{"compound": "oxygen vacancy in amorphous In–Ga–O (In:Ga = 1:1)", "system": "180-atom cell, configuration 1", "method": "HSE06 + transition-state theory with r2SCAN prefactors", "remark": "a learned potential made the glass; not checked against measurements", "log10 of the defect's diffusivity in cm²/s (at 100 °C, Fermi level at the conduction band minimum, with trapping at charge 0)": -21.4, "log10 of the defect's diffusivity in cm²/s (at 200 °C, Fermi level at the conduction band minimum, with trapping at charge 0)": -17.2, "log10 of the defect's diffusivity in cm²/s (at 300 °C, Fermi level at the conduction band minimum, with trapping at charge 0)": -14.5, "log10 of the defect's diffusivity in cm²/s (at 400 °C, Fermi level at the conduction band minimum, with trapping at charge 0)": -12.6}
{"compound": "oxygen vacancy in amorphous Ga–Zn–O (Ga:Zn = 5:1)", "system": "174-atom cell, configuration 3", "method": "HSE06 + transition-state theory with r2SCAN prefactors", "remark": "a learned potential made the glass; not checked against measurements; corrected for the glass's own relaxation", "log10 of the defect's diffusivity in cm²/s (at 100 °C, Fermi level at the conduction band minimum, with trapping at charge 0)": -28.8, "log10 of the defect's diffusivity in cm²/s (at 200 °C, Fermi level at the conduction band minimum, with trapping at charge 0)": -22.6, "log10 of the defect's diffusivity in cm²/s (at 300 °C, Fermi level at the conduction band minimum, with trapping at charge 0)": -18.6, "log10 of the defect's diffusivity in cm²/s (at 400 °C, Fermi level at the conduction band minimum, with trapping at charge 0)": -15.8}